DFT results

Crystal  Symmetry  Method  μ* (ħω_ph = 25 meV)
tetragonal NTiV2  P4/nmm  a calculation of the electrons' pair interaction (RPA screening on LDA's bands, with Morel-Anderson retardation)  0.10
rhombohedral Rh3Te8  R-3  a calculation of the electrons' pair interaction (RPA screening on LDA's bands, with Morel-Anderson retardation)  0.11